Calculated properties

* AlCdAgTe$_{3}$ (Cm): r2SCANh average volume per atom 32.1 Å^3/atom
* CdHg$_{2}$TeSe$_{2}$ (I-4m2): r2SCAN+rVV10 average volume per atom 30.6 Å^3/atom
* BaAgGe (P63/mmc): r2SCAN meta-GGA average volume per atom 28.9 Å^3/atom
* VHfP (Pnma): r2SCAN meta-GGA average volume per atom 14.8 Å^3/atom